Simulation summary

crystal  symmetry  case  method  high-energy cut-off of the phonon spectrum [meV]
ordered GeSe0.5S0.5  P2_1/m  holes in the valence band  PBEsol on HSE06 bands  38
rock-salt MgSe  Fm-3m  electrons  PBEsol on HSE06 bands  40
Ir2B3  P6_3/mmc  -  PBEsol + SOC  83
CaPdIn2  Cmcm  -  r2SCAN  24
hafnium indium carbide MAX phase  -  -  PBEsol + SOC  79
CaAg8Zn4  I4/mmm  -  r2SCAN  29
ZrSi2-type hafnium disilicide  -  -  PBEsol + SOC  56
molybdenum antimonide  Im-3m  -  r2SCAN  30
chalcopyrite MgSiAs2  I-42d  holes  PBEsol on HSE06 bands + SOC  51
Ca2IrSi  R3m  -  PBEsol + SOC  48
ZrCu2P2  P-3m1  -  r2SCAN  48
Sc2AsTe  R-3m  -  r2SCAN  32
Pd5SnP  P4/mmm  -  PBEsol + SOC  42
tetragonal pentamolybdenum trisilicide  I4/mcm  -  r2SCAN  60
nickel monosilicide  Pmmn  -  r2SCAN  54
CaNi2Si2  I4/mmm  -  r2SCAN  44
SrPdGa3  Cmcm  -  r2SCAN  27
ScZr2Ru4Ga  R-3m  -  r2SCAN  37
Sr2PdAuAs2  P-6m2  -  r2SCAN  28
tungsten aluminum boride MAB phase  -  -  r2SCAN  96
LaCuIn  P-62m  -  r2SCAN  22
zirconium diphosphide  Pnma  -  r2SCAN  50
Zr3NiN  Cmcm  -  r2SCAN  61
rock-salt thorium monocarbide  Fm-3m  -  r2SCAN  62
CuGeAsTe  R3m  -  r2SCAN  30
ScHfN2  P4/mmm  -  r2SCAN  75
YbCuAl  P-62m  -  r2SCAN  39
La2Y2Rh3  I2_13  -  r2SCAN  22
Zr6ON  R32  -  r2SCAN  62
VW4Si10  I4/mmm  -  r2SCAN  57
2H-tungsten ditelluride  -  holes in the valence band  PBEsol on HSE06 bands + SOC  30
VWMo6  P4/mmm  -  PBEsol + SOC  36